[r2SCAN] YAgOTe [P4/nmm], (001) surface (remark: may be polar): specific surface energy = 0.66 J/m²
[r2SCAN] Hf2Mn3Si [P63/mmc], (20-21) surface: specific surface energy = 2.22 J/m²
[r2SCAN] MgScHfTiO6 (0001) surface [R3, no. 146] (remark: may be polar): specific surface energy = 1.42 J/m²
[r2SCAN] TcNi2B2 (001) surface [C2/m, no. 12], spin polarization neglected: specific surface energy = 2.22 J/m²
[r2SCAN] Ca2ScOsO6 [P21/c], (010) surface: specific surface energy = 1.59 J/m²
[r2SCAN] Y3Ni2Al3O12 [R-3], (10-11) surface (remark: may be polar): specific surface energy = 1.59 J/m²
[r2SCAN+rVV10] Cr3N2 (211) surface [I4/mmm, no. 139]: specific surface energy = 2.55 J/m²
[r2SCAN] epsilon-tantalum(III) nitride (10-10) surface [P-62m, no. 189]: specific surface energy = 3.28 J/m²
[r2SCAN] MgPd4Pt35 [I4/m], (100) surface: specific surface energy = 2.06 J/m²
[r2SCAN] K2Na2VMo3O12 [Cc], (11-1) surface: specific surface energy = 0.47 J/m²
[r2SCAN] Co7Rh (111) surface [Fm-3m, no. 225]: specific surface energy = 2.24 J/m²
[r2SCAN+rVV10] Cs2HgSnTe4 (110) surface [I-42m, no. 121], same orientation, cut at a different position (remark: may be polar): specific surface energy = 0.51 J/m²
[r2SCAN] HfNbMn4 (11-20) surface [P63mc, no. 186]: specific surface energy = 2.19 J/m²
[r2SCAN] Nb2Fe [I4/mmm], (211) surface: specific surface energy = 2.69 J/m²
[r2SCAN] TaRhCu [Cmcm], (011) surface: specific surface energy = 2.19 J/m²
[r2SCAN] CaMgRe2O6 (101) surface [Pmc21, no. 26] (remark: perhaps lowered by a distortion): specific surface energy = 1.50 J/m²